DFT results

Cu$_{2}$SiSeS$_{2}$ [Imm2] by B3LYP → volume 20 Å³ per atom
Al$_{2}$Co$_{21}$B$_{6}$ [Fm-3m] by r2SCAN → formation energy -0.2 eV per atom
CdGeP$_{2}$ chalcopyrite by an optimally tuned hybrid (PBE-based) → tuned share of exact exchange at short range 19.5 %, spread of the Wannier function that it's tuned on 3.75 Å²
CdMg$_{4}$Te$_{5}$ [I-4] by HSE06 → formation energy -1.0 eV per atom
Ni$_{3}$TeSe [P2$_{1}$/m] by r²SCAN+rVV10 → net magnetic moment 0.0 μB per atom
Si$_{2}$CN$_{4}$ [Aea2] by derived from the Bethe-Salpeter equation (on r²SCAN's bands, from G0W0's gap), with any spin-orbit correction → photon energy of the first bright exciton, with its try's spin-orbit shift 6.53 eV
Ba2HgSe3 [Pnma] by r²SCAN+rVV10 → density 6.33 g/cm³, energy above competing phases -5 meV/atom, cohesive energy 3.92 eV/atom
HgAg$_{2}$SiSe$_{4}$ [Pmn2$_{1}$] by HSE06 → calculated band gap 1.0 eV
InZnAgSe$_{3}$ [C222$_{1}$] by r²SCAN+rVV10 → formation energy -0.6 eV per atom
Fe5GeB2 [I4/mcm], (001) surface by r2SCAN → surface energy 1.8 J/m²
Ti2TaSn [Cmcm] by Eliashberg theory (on r²SCAN's linear response, with PBEsol's spin-orbit correction) → coherence length without defects in r2SCAN, with any correction for spin-orbit coupling 202 nm, product of λ and the phonons' mean square energy 236 meV², logarithmic mean energy of the phonons that couple in r2SCAN, with any correction for spin-orbit coupling 18.4 meV
Al$_{2}$MgCa$_{4}$Si$_{3}$O$_{14}$ [P1] by HSE06 → calculated band gap 6.0 eV
Zn$_{4}$OS$_{3}$ [P-43m] by r2SCAN → density 4.47 g/cm³, energy above competing phases 79 meV/atom, cohesive energy 3.27 eV/atom
WBaN$_{3}$ [P2$_{1}$/c] by DD-r²SCANH with spin-orbit coupling → calculated band gap 2.4 eV
Ni$_{2}$BaSi$_{2}$ [I4/mmm] by r2SCAN → rise of the highest Raman-active line for 1% of linear compression 8.63 cm⁻¹
Co$_{7}$Fe$_{3}$ [C2/m] by r2SCAN → net magnetic moment 2.2 μB per atom
Pd$_{2}$CoTe$_{2}$ [Ibam], (010) facet, without spin polarization by r²SCAN+rVV10 → surface energy 0.6 J/m²
ReCrO$_{4}$ [C2/m] by r²SCAN+rVV10 (remark: only rough, in a semimetal) → ratio of the second-greatest to the greatest of the three principal plasma energies 0.87
Ga$_{2}$GeSe [I-42d] by Boltzmann equation in r²SCAN+rVV10 → share of the lattice thermal conductivity that is tunnelling between modes at 300 K by the Boltzmann equation in r2SCAN 1.74 %, ratio of the best direction's lattice thermal conductivity to the worst's at 300 K by the Boltzmann equation in r2SCAN 1.06, lattice thermal conductivity in its worst direction at 300 K by the Boltzmann equation in r2SCAN 10.25 W/(m K), mean width of the phonons, as a share of their frequency, at 300 K by the Boltzmann equation in r2SCAN 1.10 %, mean lattice thermal conductivity at 300 K by the Boltzmann equation in r2SCAN 10.63 W/(m K)
GaLa$_{4}$LiO$_{8}$ [Cmmm] by HSE06 → formation energy -3.1 eV per atom
Ba5SnI5 [C2/m], (010) surface by r2SCAN → surface energy 0.2 J/m²
CoCs$_{2}$SiO$_{4}$ [Cmc2$_{1}$] by r²SCAN+U, with HSE06's ε∞ → largest coupling of a longitudinal thickness vibration 0.0 %, largest harvesting figure e31,f²/ε 0.1 GPa, largest coupling of a shear thickness vibration 0.2 %
Cd$_{3}$K$_{2}$GeP$_{4}$ [Cm] by r2SCAN (remark: without scattering by electrons; metallic, and in good metals electrons carry most of the heat; the lattice part leaves out scattering by electrons, so may be too high) → lattice thermal conductivity along a at 300 K by the Boltzmann equation in r2SCAN 0.51 W/(m K), lattice thermal conductivity along b at 300 K by the Boltzmann equation in r2SCAN 1.11 W/(m K), lattice thermal conductivity along c at 300 K by the Boltzmann equation in r2SCAN 0.70 W/(m K), mean lattice thermal conductivity with one isotope of each element at 300 K by the Boltzmann equation in r2SCAN 0.76 W/(m K), lattice thermal conductivity in its best direction at 300 K by the Boltzmann equation in r2SCAN 1.11 W/(m K)
alpha′-CoFe by r2SCAN → density 8.34 g/cm³, energy above competing phases -21 meV/atom, cohesive energy 4.91 eV/atom, states at Fermi level 0.32 per eV per atom [expt.: density = 8.2 g/cm³ (wairauite)]